Calculated properties

Crystal  System  Theory  Remark  Result
short-circuited Ru(0001)/Hf0.5Zr0.5O2(111)/Ru(0001) capacitor with a polar Pca2_1 film  6 cation planes thick, ordered alloy, hcp Ru strained to fit the film, abrupt single-domain model, polarization counted from cubic fluorite, with W in place of all the outermost cations and 1 O added for each outermost cation at its top interface, polarized toward the top interface  LDA on r²SCAN+rVV10 geometries  the same calculation in HSE06 missed its lab check; the film became distorted at an interface  electron barrier height for polarization directed away from the interface 1.47 eV; electron barrier height for polarization directed toward the interface 1.17 eV; Schottky barrier for holes ΦBp (P away from the contact) 2.57 eV; hole barrier height for polarization directed toward the interface 2.87 eV
P4mm PbTiO3(001) ferroelectric capacitor with RuO2-terminated SrRuO3(001) top and bottom electrodes in short circuit  9 cation planes thick, ending in PbO, cubic perovskite SrRuO3 strained to fit the film, abrupt single-domain model  PBEsol on r²SCAN+rVV10 geometries  the same calculation in HSE06 missed its lab check; the film is so thin that its interfaces distort its middle; a band edge may be pinned at the Fermi level  electron barrier height for polarization directed away from the interface 0.67 eV; electron barrier height for polarization directed toward the interface 0.12 eV; Schottky barrier for holes ΦBp (P away from the contact) 0.86 eV; hole barrier height for polarization directed toward the interface 1.42 eV
capacitor at V = 0 (film: wurtzite Al0.75Y0.25N (0001), both electrodes: NiSi2 (111) with Si termination)  8 cation planes thick, ordered alloy with zigzag chains of the rarer cation, fluorite-type NiSi2 strained to fit the film, abrupt single-domain model  LDA on r²SCAN+rVV10 geometries  the same calculation in HSE06 missed its lab check  electron barrier height for polarization directed away from the interface 1.21 eV; electron barrier height for polarization directed toward the interface 0.89 eV; Schottky barrier for holes ΦBp (P away from the contact) 1.55 eV; hole barrier height for polarization directed toward the interface 1.88 eV
a shorted capacitor of polar (Pca21) Hf0.5Zr0.5O2 (001) between Ti-ended TiN(111) electrodes  8 cation planes thick, ordered alloy, rock-salt TiN strained to fit the film, abrupt single-domain model, polarization counted from cubic fluorite, with 1/2 O added for each outermost cation at its top interface, polarized toward the top interface  LDA on r²SCAN+rVV10 geometries  the same calculation in HSE06 missed its lab check  electron barrier height for polarization directed away from the interface 0.71 eV; electron barrier height for polarization directed toward the interface 0.38 eV; Schottky barrier for holes ΦBp (P away from the contact) 3.28 eV; hole barrier height for polarization directed toward the interface 3.62 eV
a shorted capacitor of polar (Pca21) Hf0.5Zr0.5O2 (001) between Mo(110) electrodes  8 cation planes thick, ordered alloy, bcc Mo strained to fit the film, abrupt single-domain model, polarization counted from cubic fluorite, with Ta in place of all the outermost cations and 1/2 O added for each outermost cation at its top interface, polarized away from the top interface  HSE06 band edges on the r²SCAN+rVV10 line-up  this method missed its lab check  electron barrier height for polarization directed away from the interface 2.45 eV; electron barrier height for polarization directed toward the interface 1.90 eV; Schottky barrier for holes ΦBp (P away from the contact) 3.33 eV; hole barrier height for polarization directed toward the interface 3.89 eV
capacitor at V = 0 (film: wurtzite AlN (0001), both electrodes: CoAl (001) with Co termination)  8 cation planes thick, CsCl-type CoAl strained to fit the film, abrupt single-domain model  PBEsol on r²SCAN+rVV10 geometries  the same calculation in HSE06 missed its lab check  electron barrier height for polarization directed away from the interface 2.63 eV; electron barrier height for polarization directed toward the interface 2.12 eV; Schottky barrier for holes ΦBp (P away from the contact) 1.57 eV; hole barrier height for polarization directed toward the interface 2.08 eV
ferroelectric t-PbZr0.5Ti0.5O3(001) (P4mm) between (001)-oriented silver plates with no voltage across them  17 cation planes thick, ending in (Zr,Ti)O2, ordered alloy, fcc Ag strained to fit the film, abrupt single-domain model  LDA on r²SCAN+rVV10 geometries  the same calculation in HSE06 missed its lab check; sensitive to the k-mesh; a band edge is near the Fermi level in r2SCAN+rVV10, so carriers may spill into the film  electron barrier height for polarization directed away from the interface 1.58 eV; electron barrier height for polarization directed toward the interface 0.07 eV; Schottky barrier for holes ΦBp (P away from the contact) 0.78 eV; hole barrier height for polarization directed toward the interface 2.28 eV
a shorted capacitor of polar (Pca21) ZrO2 (111) between N-ended MoN(0001) electrodes  6 cation planes thick, NiAs-type MoN strained to fit the film, abrupt single-domain model, polarization counted from cubic fluorite  TASK on r²SCAN+rVV10 geometries  the same calculation in HSE06 missed its lab check; an electrode reconstructed; the film became distorted at an interface  electron barrier height for polarization directed away from the interface 3.44 eV; electron barrier height for polarization directed toward the interface 3.10 eV; Schottky barrier for holes ΦBp (P away from the contact) 1.68 eV; hole barrier height for polarization directed toward the interface 2.02 eV
ferroelectric t-BaTiO3(001) (P4mm) between (001)-oriented silver plates with no voltage across them  16 cation planes thick, ending in TiO2 below and BaO above, fcc Ag strained to fit the film, abrupt single-domain model, polarized toward the top interface, reached by spontaneous reversal from the opposite polarity  HSE06 band edges on the r²SCAN+rVV10 line-up  this method missed its lab check; carriers spilled into the film in r2SCAN+rVV10, so barriers and fields reflect a pinned band edge, not the interface  electron barrier height for polarization directed away from the interface 0.29 eV; electron barrier height for polarization directed toward the interface 0.31 eV; Schottky barrier for holes ΦBp (P away from the contact) 3.04 eV; hole barrier height for polarization directed toward the interface 3.02 eV
short-circuited metal-ferroelectric-metal capacitor with (001)-oriented Pca21 Hf0.5Zr0.5O2 and CoAl(110) electrodes  8 cation planes thick, ordered alloy, CsCl-type CoAl strained to fit the film, abrupt single-domain model, polarization counted from cubic fluorite  HSE06 band edges on the r²SCAN+rVV10 line-up  this method missed its lab check; the electrode is strained by up to 6.9%; sensitive to spin  electron barrier height for polarization directed away from the interface 1.81 eV; electron barrier height for polarization directed toward the interface 2.66 eV; Schottky barrier for holes ΦBp (P away from the contact) 3.98 eV; hole barrier height for polarization directed toward the interface 3.13 eV
ferroelectric t-BaTiO3(001) (P4mm) between (001)-oriented platinum plates with no voltage across them  9 cation planes thick, ending in BaO, fcc Pt strained to fit the film, abrupt single-domain model  TASK on r²SCAN+rVV10 geometries  the same calculation in HSE06 missed its lab check; the film is so thin that its interfaces distort its middle  electron barrier height for polarization directed away from the interface 0.78 eV; electron barrier height for polarization directed toward the interface 1.07 eV; Schottky barrier for holes ΦBp (P away from the contact) 1.86 eV; hole barrier height for polarization directed toward the interface 1.57 eV
wurtzite Al0.67Sc0.33N(0001) film sandwiched between two Pt(111) electrodes under short-circuit boundary conditions  12 cation planes thick, ordered alloy with zigzag chains of the rarer cation, fcc Pt strained to fit the film, abrupt single-domain model  HSE06 band edges on the r²SCAN+rVV10 line-up  this method missed its lab check  electron barrier height for polarization directed away from the interface 2.20 eV; electron barrier height for polarization directed toward the interface 2.53 eV; Schottky barrier for holes ΦBp (P away from the contact) 2.04 eV; hole barrier height for polarization directed toward the interface 1.71 eV
ferroelectric t-PbTiO3(001) (P4mm) between (001)-oriented chromium plates with no voltage across them  17 cation planes thick, ending in TiO2, bcc Cr strained to fit the film, abrupt single-domain model  PBEsol with a finer k-mesh on r²SCAN+rVV10 geometries  the same calculation in HSE06 missed its lab check; carriers spilled into the film in r2SCAN+rVV10, so barriers and fields reflect a pinned band edge, not the interface  electron barrier height for polarization directed away from the interface 0.25 eV; electron barrier height for polarization directed toward the interface -0.26 eV; Schottky barrier for holes ΦBp (P away from the contact) 1.40 eV; hole barrier height for polarization directed toward the interface 1.91 eV
wurtzite AlN(0001) film sandwiched between two Al(001) electrodes under short-circuit boundary conditions  8 cation planes thick, fcc Al strained to fit the film, abrupt single-domain model  LDA on r²SCAN+rVV10 geometries  the same calculation in HSE06 missed its lab check; an electrode reconstructed  electron barrier height for polarization directed away from the interface 1.91 eV; electron barrier height for polarization directed toward the interface 1.92 eV; Schottky barrier for holes ΦBp (P away from the contact) 2.41 eV; hole barrier height for polarization directed toward the interface 2.41 eV
FE Hf0.5Zr0.5O2(001) (Pca2_1) between Si-terminated CoSi2(001) plates with no voltage across them  12 cation planes thick, ordered alloy, fluorite-type CoSi2 strained to fit the film, abrupt single-domain model, polarization counted from cubic fluorite  PBEsol on r²SCAN+rVV10 geometries  the same calculation in HSE06 missed its lab check; the electrode is strained by up to 5.1%  electron barrier height for polarization directed away from the interface 1.28 eV; electron barrier height for polarization directed toward the interface 1.28 eV; Schottky barrier for holes ΦBp (P away from the contact) 2.73 eV; hole barrier height for polarization directed toward the interface 2.74 eV
short-circuited metal-ferroelectric-metal capacitor with (001)-oriented Pca21 ZrO2 and CoAl(110) electrodes  8 cation planes thick, CsCl-type CoAl strained to fit the film, abrupt single-domain model, polarization counted from cubic fluorite  RPBE on r²SCAN+rVV10 geometries  the same calculation in HSE06 missed its lab check; the electrode is strained by up to 6.5%; sensitive to spin  electron barrier height for polarization directed away from the interface 1.08 eV; electron barrier height for polarization directed toward the interface 1.81 eV; Schottky barrier for holes ΦBp (P away from the contact) 2.87 eV; hole barrier height for polarization directed toward the interface 2.15 eV
a shorted capacitor of tetragonal (P4mm) PbTiO3 (001) between Pd(001) electrodes  17 cation planes thick, ending in PbO, fcc Pd strained to fit the film, abrupt single-domain model  RPBE on r²SCAN+rVV10 geometries  the same calculation in HSE06 missed its lab check  electron barrier height for polarization directed away from the interface 1.28 eV; electron barrier height for polarization directed toward the interface 0.55 eV; Schottky barrier for holes ΦBp (P away from the contact) 0.48 eV; hole barrier height for polarization directed toward the interface 1.21 eV
capacitor at V = 0 (film: wurtzite AlN (0001), both electrodes: HfN (111) with Hf termination)  8 cation planes thick, rock-salt HfN strained to fit the film, abrupt single-domain model  PBEsol in Quantum ESPRESSO on r²SCAN+rVV10 geometries  the same calculation in HSE06 missed its lab check  electron barrier height for polarization directed away from the interface 0.35 eV; electron barrier height for polarization directed toward the interface 1.88 eV; Schottky barrier for holes ΦBp (P away from the contact) 3.89 eV; hole barrier height for polarization directed toward the interface 2.36 eV
short-circuited V(110)/ZrO2(001)/V(110) capacitor with a polar Pca2_1 film  8 cation planes thick, bcc V strained to fit the film, abrupt single-domain model, polarization counted from cubic fluorite  HSE06 band edges on the r²SCAN+rVV10 line-up  this method missed its lab check; a band edge is near the Fermi level in r2SCAN+rVV10, so carriers may spill into the film  electron barrier height for polarization directed away from the interface 1.31 eV; electron barrier height for polarization directed toward the interface 0.66 eV; Schottky barrier for holes ΦBp (P away from the contact) 4.25 eV; hole barrier height for polarization directed toward the interface 4.90 eV
short-circuited Zr(0001)/wurtzite Al0.67Sc0.33N(0001)/Zr(0001) capacitor  8 cation planes thick, ordered alloy with zigzag chains of the rarer cation, hcp Zr strained to fit the film, single domain  LDA on r²SCAN+rVV10 geometries  the same calculation in HSE06 missed its lab check; an interface reacted; a band edge may be pinned at the Fermi level  electron barrier height for polarization directed away from the interface 0.14 eV; electron barrier height for polarization directed toward the interface 0.20 eV; Schottky barrier for holes ΦBp (P away from the contact) 2.56 eV; hole barrier height for polarization directed toward the interface 2.50 eV
short-circuited Ir(110)/Hf0.5Zr0.5O2(001)/Ir(110) capacitor with a polar Pca2_1 film  8 cation planes thick, ordered alloy, fcc Ir strained to fit the film, abrupt single-domain model, polarization counted from cubic fluorite  TASK on r²SCAN+rVV10 geometries  the same calculation in HSE06 missed its lab check  electron barrier height for polarization directed away from the interface 2.67 eV; electron barrier height for polarization directed toward the interface 2.79 eV; Schottky barrier for holes ΦBp (P away from the contact) 2.67 eV; hole barrier height for polarization directed toward the interface 2.55 eV
a shorted capacitor of monoclinic (P21/c) HfO2 (001) between W(110) electrodes  8 cation planes thick, clamped to the polar phase's lattice, twofold axis a along the polar phase's long axis, bcc W strained to fit the film, abrupt single-domain model  r²SCAN+rVV10  the same calculation in HSE06 missed its lab check  interfacial EC − EF (top and bottom average) 1.35 eV; hole barrier height averaged over both interfaces 3.25 eV
P4mm BaTiO3(001) ferroelectric capacitor with LaO-terminated LaNiO3(001) top and bottom electrodes in short circuit  17 cation planes thick, ending in TiO2, cubic perovskite LaNiO3 strained to fit the film, abrupt single-domain model  PBEsol on r²SCAN+rVV10 geometries  the same calculation in HSE06 missed its lab check; carriers spilled into the film in r2SCAN+rVV10, so barriers and fields reflect a pinned band edge, not the interface  electron barrier height for polarization directed away from the interface 0.46 eV; electron barrier height for polarization directed toward the interface -0.38 eV; Schottky barrier for holes ΦBp (P away from the contact) 1.34 eV; hole barrier height for polarization directed toward the interface 2.18 eV
a shorted capacitor of tetragonal (P4mm) BaTiO3 (001) between V(001) electrodes  17 cation planes thick, ending in BaO, bcc V strained to fit the film, abrupt single-domain model, polarity named as it started  PBEsol on r²SCAN+rVV10 geometries  the same calculation in HSE06 missed its lab check; the electrode is strained by up to 5.9%; the film lost most of its polarization as it relaxed; carriers spilled into the film in r2SCAN+rVV10, so barriers and fields reflect a pinned band edge, not the interface; rough, as the potential in the film isn't linear  electron barrier height for polarization directed away from the interface -0.46 eV; electron barrier height for polarization directed toward the interface -0.48 eV; Schottky barrier for holes ΦBp (P away from the contact) 2.21 eV; hole barrier height for polarization directed toward the interface 2.23 eV
short-circuited Mo(110)/ZrO2(001)/Mo(110) capacitor with a polar Pca2_1 film  8 cation planes thick, bcc Mo strained to fit the film, abrupt single-domain model, polarization counted from cubic fluorite  HSE06 band edges on the r²SCAN+rVV10 line-up  this method missed its lab check  electron barrier height for polarization directed away from the interface 1.89 eV; electron barrier height for polarization directed toward the interface 1.69 eV; Schottky barrier for holes ΦBp (P away from the contact) 3.66 eV; hole barrier height for polarization directed toward the interface 3.86 eV
t-ZrO2(100) (space group P42/nmc) between Si-terminated CoSi2(001) electrodes in short circuit  8 cation planes thick, clamped to the polar phase's lattice, pseudocubic indices, fourfold axis in the plane along the polar phase's long axis, fluorite-type CoSi2 strained to fit the film, abrupt single-domain model  TASK on r²SCAN+rVV10 geometries  the same calculation in HSE06 missed its lab check; the film's middle turned polar  interfacial EC − EF (top and bottom average) 1.91 eV; hole barrier height averaged over both interfaces 3.19 eV
P4mm KNbO3(001) ferroelectric capacitor with SrO-terminated SrNbO3(001) top and bottom electrodes in short circuit  17 cation planes thick, ending in NbO2, cubic perovskite SrNbO3 strained to fit the film, abrupt single-domain model  PBEsol with a finer k-mesh on r²SCAN+rVV10 geometries  the same calculation in HSE06 missed its lab check; sensitive to the k-mesh; carriers spilled into the film in r2SCAN+rVV10, so barriers and fields reflect a pinned band edge, not the interface; rough, as the potential in the film isn't linear  electron barrier height for polarization directed away from the interface -0.42 eV; electron barrier height for polarization directed toward the interface -0.39 eV; Schottky barrier for holes ΦBp (P away from the contact) 1.95 eV; hole barrier height for polarization directed toward the interface 1.91 eV
short-circuited W(110)/Hf0.5Zr0.5O2(001)/W(110) capacitor with a polar Pca2_1 film  8 cation planes thick, ordered alloy, at -1% biaxial strain, bcc W strained to fit the film, abrupt single-domain model, polarization counted from cubic fluorite  RPBE on r²SCAN+rVV10 geometries  the same calculation in HSE06 missed its lab check  electron barrier height for polarization directed away from the interface 1.49 eV; electron barrier height for polarization directed toward the interface 1.69 eV; Schottky barrier for holes ΦBp (P away from the contact) 2.68 eV; hole barrier height for polarization directed toward the interface 2.48 eV
a shorted capacitor of wurtzite AlN (0001) between Pt(110) electrodes  8 cation planes thick, fcc Pt strained to fit the film, abrupt single-domain model  PBEsol with a finer k-mesh on r²SCAN+rVV10 geometries  the same calculation in HSE06 missed its lab check; an electrode reconstructed  electron barrier height for polarization directed away from the interface 3.02 eV; electron barrier height for polarization directed toward the interface 2.90 eV; Schottky barrier for holes ΦBp (P away from the contact) 1.19 eV; hole barrier height for polarization directed toward the interface 1.32 eV
PbTiO3(001) thin-film capacitor (polar tetragonal P4mm phase) with Rh-terminated RhAl(001) electrodes at zero bias (short circuit)  17 cation planes thick, ending in PbO, CsCl-type RhAl strained to fit the film, abrupt single-domain model  r²SCAN+rVV10  the same calculation in HSE06 missed its lab check; the electrode is strained by up to 7.8%  electron barrier height for polarization directed away from the interface 0.88 eV; electron barrier height for polarization directed toward the interface 0.63 eV; Schottky barrier for holes ΦBp (P away from the contact) 1.16 eV; hole barrier height for polarization directed toward the interface 1.41 eV
short-circuited TiN(001)/BaTiO3(001)/TiN(001) heterostructure with BaTiO3 in the tetragonal P4mm phase  17 cation planes thick, ending in BaO, rock-salt TiN strained to fit the film, abrupt single-domain model  PBEsol on r²SCAN+rVV10 geometries  the same calculation in HSE06 missed its lab check; the electrode is strained by up to 6.1%; carriers spilled into the film in r2SCAN+rVV10, so barriers and fields reflect a pinned band edge, not the interface  electron barrier height for polarization directed away from the interface -0.49 eV; electron barrier height for polarization directed toward the interface -0.02 eV; Schottky barrier for holes ΦBp (P away from the contact) 2.32 eV; hole barrier height for polarization directed toward the interface 1.85 eV
a shorted capacitor of wurtzite Al0.67Sc0.33N (0001) between SrO-ended SrNbO3(001) electrodes  8 cation planes thick, ordered alloy with zigzag chains of the rarer cation, cubic perovskite SrNbO3 strained to fit the film, abrupt single-domain model  LDA on r²SCAN+rVV10 geometries  the same calculation in HSE06 missed its lab check; an electrode reconstructed; carriers spilled into the film in r2SCAN+rVV10, so barriers and fields reflect a pinned band edge, not the interface  electron barrier height for polarization directed away from the interface 1.13 eV; electron barrier height for polarization directed toward the interface -0.96 eV; Schottky barrier for holes ΦBp (P away from the contact) 0.75 eV; hole barrier height for polarization directed toward the interface 2.84 eV